First-principles data

1. La2Rh4Si4ON [P4/mmm], 1 + 1 superlattice: r²SCAN (remark: doubtful) mean bond length at the O site for 2-fold coordination 1.754 Å